crystal & system & theory & remark & Al segregation energy with respect to the middle of the slab (negative values favor segregation) [eV per Al] \\
\hline
freestanding (101̄0)-oriented film of wurtzite GaN (P63mc, 6 cation layers thick) & 1 Al_Ga in a bare 2×1 cell of 33 Å², dopants in the first cation layer & PBEsol on r²SCAN+rVV10 geometries & the same calculation in r2SCAN+rVV10 missed its lab check & -0.075 \\